rhombohedral Cd4N2Te (space group R3) by a fit to the RPA's screening (on r²SCAN's bands) => screening parameter 1.10 Å⁻¹
hexagonal BaGaO(BO3) (space group P-6) by r2SCAN meta-GGA => bulk modulus K 123 GPa
tetragonal titanium tin oxide (TiSnO4) (space group I4_1md) by r2SCAN meta-GGA => computed band gap 2.20 eV
tetragonal zirconium titanium antimonide (Zr3TiSb2) (space group P-4m2) by r2SCAN meta-GGA => max. atomic moment 0.68 μ_B, μ_0M_s 0.00 T, magnitude of the spin polarisation P at the Fermi energy 0.0 %, energy gain of the FM state over the most stable alternative spin configuration -28 meV per magnetic atom
NaTmTl2 (space group P4/mmm) by r2SCAN meta-GGA (remark: 4f moments left out) => net magnetic moment μ 0.00 μB/atom
hexagonal rubidium lead fluoride (Rb2PbF6) (space group P6_3mc) by HSE06 hybrid DFT => computed band gap 5.62 eV
tetragonal SrLa4Cd2 intermetallic (space group I4/mmm) by linear response in PBEsol => total EPC strength 1.18
rhombohedral palladium platinum aluminum silicide (Pd3PtAl3Si) (space group R3) by DFT (PBEsol) => ratio of the largest to the smallest principal resistivity 1.22, electrical resistivity due to phonon scattering at 300 K along the least resistive direction 16.11 uOhm cm, square-wire resistivity ρ (w = 8 nm, T = 300 K) 30.4 uOhm cm, τ_Drude(300 K) 14.5 fs, ħω_p (PBEsol) 4.28 eV, phonon-limited electrical resistivity at 77 K from the Ziman formula 2.93 uOhm cm
rhombohedral RbSbB6O12 (space group R-3) by r2SCAN meta-GGA => optical permittivity ε_opt 2.35
monoclinic Cs2SnGeBr6 (space group P2_1/m) by r2SCAN meta-GGA => crystallographic density Dx 3.88 g/cm³, signed distance to the hull of all other phases (positive above) 16 meV atom⁻¹, energy of cohesion 2.94 eV per atom
orthorhombic iron nitride (Fe3N) (space group C222_1) by r2SCAN meta-GGA => net magnetic moment μ 0.00 μB/atom [measured: Fe3N (ε, P6322): saturation moment per atom 1.49 μB (298 K)]
trigonal cesium gold selenide (CsAu3Se2) (space group P-3m1) by r²SCAN+rVV10 => mh* along the heaviest direction 1.15 m0, energy separation between the highest and second-highest valence bands at the VBM k-point 0.00 eV, smallest splitting between the lowest and next conduction bands near the conduction band minimum 0.72 eV, smallest energy separation to the next band among states near the valence band maximum 0.00 eV
cubic Au2ZnAl intermetallic (space group Fm-3m) by r2SCAN meta-GGA => computed band gap 0.00 eV
LiGaAl (space group Cmmm) by r2SCAN meta-GGA => crystallographic density Dx 3.65 g/cm³, energy of cohesion 2.85 eV per atom, DOS at the Fermi level 0.26 per eV per atom
tetragonal BaBeGeO4 (space group I-4) by r²SCAN, of the electrons alone, at long wavelengths => refractive index n 1.726, Δn 0.011
Sr2Pd2Zn (space group Immm) by r2SCAN meta-GGA => electrical resistivity due to phonon scattering at 300 K in the direction of highest conductivity, calculated with r²SCAN 9.95 uOhm cm